crystal, symmetry, system, functional, remark, specific surface energy [J/m²], measured
PdNiSi2, P21, "(001) surface, 9.3 Å film", r²SCAN, doubtful: it includes the strain energy of another functional's geometry, 0.64, -
SnSiO4(100) slab, Pmn2_1, 5.9 Å slab, MACE-MPA-0 (machine-learned potential), -, 0.58, -
Nb2CN(11-20) slab, R-3m, 6.3 Å slab, GGA-PBE, doubtful: it includes the strain energy of another functional's geometry, 2.62, -
ReFe3(0001) slab, P6_3/mmc, 10.0 Å slab, r²SCAN, doubtful, 3.28, -
Si2CGe(100) slab, P-4m2, 12.2 Å slab, PBE+D3(BJ), doubtful: it includes the strain energy of another functional's geometry, 0.81, -
LaNbO4, I41/a, "(001) surface, 5.7 Å film", PET-OMAD-S (machine-learned potential), -, 0.34, -
SnSb(110) slab, P4/mmm, 8.7 Å slab, GGA-PBE, -, 0.39, -
W2Mo(001) slab, I4/mmm, 4.7 Å slab, WC, doubtful: it includes the strain energy of another functional's geometry, 4.46, -
PrScAgZn(110) slab, P4mm, 4.7 Å slab, GGA-PBEsol, -, 1.10, -
W, Im-3m, "(111) surface, 10.0 Å film", SevenNet-0 (machine-learned potential), -, 4.57, W (Im-3m): mean surface energy = 2.9 J/m² (crystal-vapour)
rock-salt TiN(110) slab, Fm-3m, 7.5 Å slab, MEAM (force field), -, 2.49, -
Bi3SbSeTe5(010) slab, Cm, 4.3 Å slab, GGA-PBE, -, 0.18, -